{"formula": "Ge1 Ni7 Si2", "sg": "I4/mmm", "xc": "DFT (r2SCAN)", "germanium electric field gradient (Vzz) [×10²¹ V/m²]": -2.20, "Ge quadrupolar asymmetry parameter ηQ": 0.00, "magnitude of the Ge quadrupole coupling constant [MHz]": 10.4, "highest zero-field quadrupole resonance frequency of the Ge nuclei [MHz]": 1.74, "silicon electric field gradient (Vzz) [×10²¹ V/m²]": 0.00}
{"formula": "niobium nickel silicide Nb9Ni4Si", "sg": "I4/mcm", "xc": "DFT (r2SCAN)", "silicon electric field gradient (Vzz) [×10²¹ V/m²]": 4.01, "Si quadrupolar asymmetry parameter ηQ": 0.00}
{"formula": "Cm(OH)2Br", "sg": "P21/m", "xc": "DFT (r2SCAN)", "bromine electric field gradient (Vzz) [×10²¹ V/m²]": 7.97, "Br quadrupolar asymmetry parameter ηQ": 0.63, "magnitude of the Br quadrupole coupling constant [MHz]": 59.5, "highest zero-field quadrupole resonance frequency of the Br nuclei [MHz]": 31.6}
{"formula": "TaNi2Te2", "sg": "Pnma", "xc": "r2SCAN+rVV10", "tantalum electric field gradient (Vzz) [×10²¹ V/m²]": -9.11, "Ta quadrupolar asymmetry parameter ηQ": 0.82, "magnitude of the Ta quadrupole coupling constant [MHz]": 699, "highest zero-field quadrupole resonance frequency of the Ta nuclei [MHz]": 139}
{"formula": "BaAg2MgV2O8", "sg": "P-3", "xc": "DFT (r2SCAN)", "silver electric field gradient (Vzz) [×10²¹ V/m²]": 5.84, "Ag quadrupolar asymmetry parameter ηQ": 0.00, "barium electric field gradient (Vzz) [×10²¹ V/m²]": -13.2, "Ba quadrupolar asymmetry parameter ηQ": 0.00, "magnitude of the Ba quadrupole coupling constant [MHz]": 75.1, "highest zero-field quadrupole resonance frequency of the Ba nuclei [MHz]": 37.5}
{"formula": "intermetallic CrPd6Sn", "sg": "P4/mmm", "xc": "DFT (r2SCAN)", "chromium electric field gradient (Vzz) [×10²¹ V/m²]": -0.04, "Cr quadrupolar asymmetry parameter ηQ": 0.00, "magnitude of the Cr quadrupole coupling constant [MHz]": 0.145, "highest zero-field quadrupole resonance frequency of the Cr nuclei [MHz]": 0.073, "tin electric field gradient (Vzz) [×10²¹ V/m²]": -0.81, "Sn quadrupolar asymmetry parameter ηQ": 0.00}
{"formula": "La3Ni2B2N3", "sg": "I4/mmm", "xc": "DFT (r2SCAN)", "nickel electric field gradient (Vzz) [×10²¹ V/m²]": 5.76, "Ni quadrupolar asymmetry parameter ηQ": 0.00, "magnitude of the Ni quadrupole coupling constant [MHz]": 22.6, "highest zero-field quadrupole resonance frequency of the Ni nuclei [MHz]": 11.3, "boron electric field gradient (Vzz) [×10²¹ V/m²]": -1.50, "B quadrupolar asymmetry parameter ηQ": 0.00}
{"formula": "silver chromium diselenide", "sg": "P63/mmc", "xc": "DFT (r2SCAN)", "silver electric field gradient (Vzz) [×10²¹ V/m²]": -19.2, "Ag quadrupolar asymmetry parameter ηQ": 0.00, "chromium electric field gradient (Vzz) [×10²¹ V/m²]": 1.20, "Cr quadrupolar asymmetry parameter ηQ": 0.00, "magnitude of the Cr quadrupole coupling constant [MHz]": 4.35, "highest zero-field quadrupole resonance frequency of the Cr nuclei [MHz]": 2.17}